Simulation summary

[DD-PBE0 on HSE06 geometries] monoclinic ZrO2 (P21/c), Al on Zr's site next to N on O's site, charge +3, spin 1/2, on the O site with 3 Zr at a mean 2.09 Å, about C1 symmetry, nucleus: Zr with 7 O at 2.03 to 2.40 Å, 3.38 Å from the atom with the most spin (remark: the isotropic part lacks core polarization): anisotropic component (A∥ − A_iso)/2 of the ⁹¹Zr hyperfine tensor = -1.11 MHz